r2SCAN molecular dynamics predicts that the recoil ejection of F from the surface of (100) face of silicon, 2×1 reconstructed and covered with one hydrogen per dimer atom, after 1.7 hydrogen atoms per square nanometer are swapped for fluorine (1.18 nm² slab at 0 K, outermost F with 1 bond to substrate Si, launched at 6.778 eV along the outward normal, single run) has a kinetic energy of the F along the normal (at 6.78 fs) of 5.22 eV, a kinetic energy of the F along the normal (at 14.87 fs) of 3.39 eV, a kinetic energy of the F along the normal (at 23.87 fs) of 2.18 eV, a kinetic energy of the F along the normal (at 35.87 fs) of 1.41 eV and a kinetic energy of the F along the normal (at 49.37 fs) of 1.03 eV.